compound; symmetry; expt.; method; result
In1 S2 Y1; No. 160; -; r2SCAN+rVV10; computed least direct gap 2.10 eV
Co1 Cu1 F6 Rb2; No. 65; -; HSE06; computed least direct gap 3.14 eV
Ag1 O4 Pt1 Sc1; No. 74; -; HSE06; "computed least direct gap 2.49 eV; computed band gap with spin-orbit coupling 2.44 eV; computed least direct gap with spin-orbit coupling 2.53 eV"
Li5PuO6; C2/m; -; r2SCAN; "computed least direct gap 2.09 eV; computed band gap with spin-orbit coupling 1.55 eV"
La1 Na1 P2 Se6; No. 2; -; r2SCAN+rVV10; computed least direct gap 2.29 eV
Cd1 K2 Np3 O12; No. 2; -; r2SCAN+U; "computed least direct gap 1.51 eV; computed band gap with spin-orbit coupling 1.07 eV"
C12H22F3OP; No. 9; -; HSE06; "computed least direct gap 5.12 eV; computed band gap with spin-orbit coupling 5.11 eV"
Ag2 Se3 Sn1; No. 43; Ag2 Se3 Sn1 (phase not stated): band gap 0.81 eV (293 K, photoelectric measurements); HSE06; "computed least direct gap 1.14 eV; computed band gap with spin-orbit coupling 0.88 eV; computed least direct gap with spin-orbit coupling 1.13 eV"
potassium hexachloroplatinate; No. 87; -; r2SCAN+rVV10; "computed least direct gap 1.97 eV; computed band gap with spin-orbit coupling 1.85 eV"
Ca1 In1 P1; No. 62; -; HSE06; "computed least direct gap 0.52 eV; computed band gap with spin-orbit coupling 0.41 eV"
Co2 F8 Li1 Ni1; No. 65; -; HSE06; computed least direct gap 0.50 eV
Ca2 Cl2 O8 S2; No. 12; -; HSE06; "computed least direct gap 3.97 eV; computed band gap with spin-orbit coupling 3.89 eV"